barium yttrium oxide in Pnma
functional: HSE06
theoretical band gap: 4.84 eV

RbNbO3 in P4mm, (210) surface
functional: r2SCAN
surface energy: 0.72 J/m²

BT2 in C2
functional: r2SCAN, Reuss's bound at 300 K
Reuss bulk modulus at 300 K by r2SCAN: 122.0 GPa

Mg2HgZn2Se5(22-3) in C2
functional: r2SCAN
surface energy: 0.42 J/m²

IrCuAl2 in Cmme
functional: r2SCAN
bulk modulus: 192 GPa

Ni3Se4O10Cl2 in C2/m
functional: r2SCAN+U
density: 4.32 g/cm³
energy above competing phases: -3 meV/atom

SmBi2TiNbO9 in P21
functional: HSEsol
volume: 12.8 Å³ per atom

ZrFe6Ge6 in P6/mmm
functional: r2SCAN
shear modulus: 89 GPa
Young's modulus: 222 GPa

YIn3N4 in Cm
functional: r2SCAN
net magnetic moment: 0.00 μB per atom

LaAgZnAs2 in P3m1
functional: HSE06
volume: 22.9 Å³ per atom

pyrochlore Er2V2O7
functional: r2SCAN
volume: 11.1 Å³ per atom

KLaSiSe4 in P21
functional: r2SCAN
theoretical band gap: 2.66 eV